DFT results

crystal, space group, case, method, RPA-corrected E_f(V_Al) [eV]
chromium aluminum carbide Cr3AlC2, No. 187, neutral Al vacancy (V_Al), r2SCAN with the RPA's correction, 3.00